DFT results

Within r2SCAN+U with independent particles and HSE06's gap, where absorption reaches 1 per μm, TiTaO4 (space group No. 109) (gap: HSE06, wavelength: 589, thickness: 500) (remark: 0.36 eV above the gap) is found to have a photon energy at α = 1 × 10⁴ cm⁻¹ of 2.44 eV.

scheelite-type barium molybdate (space group No. 88) (gap: HSE06, wavelength: 589, thickness: 500) was studied in r2SCAN+U with independent particles and HSE06's gap, where absorption reaches 1 per μm, where its photon energy at α = 1 × 10⁴ cm⁻¹ equals 5.67 eV.

CuMnO2 (space group No. 12) (gap: own, wavelength: 589, thickness: 500) was studied in r2SCAN+U+rVV10 with independent particles and r2SCAN+U+rVV10's gap, where absorption reaches 1 per μm (remark: by direct transitions alone, 0.26 eV above the indirect gap), where its photon energy at α = 1 × 10⁴ cm⁻¹ equals 1.40 eV.

Mg3WN4 (space group No. 31) (gap: G0W0, wavelength: 589, thickness: 500) was studied in r2SCAN with independent particles and G0W0's gap, where absorption reaches 1 per μm (remark: by direct transitions alone, 0.22 eV above the indirect gap), where its photon energy at α = 1 × 10⁴ cm⁻¹ equals 5.48 eV.

GaAlSb2 (space group No. 160) (gap: own, wavelength: 589, thickness: 500) was studied in r2SCAN with independent particles and HSEsol's gap, where absorption reaches 1 per μm, where its photon energy at α = 1 × 10⁴ cm⁻¹ equals 1.14 eV.

La3Al5O12 garnet (gap: HSE06, wavelength: 589, thickness: 500) was studied in r2SCAN with independent particles and HSE06's gap, where absorption reaches 1 per μm (remark: 0.71 eV above the gap), where its photon energy at α = 1 × 10⁴ cm⁻¹ equals 5.95 eV.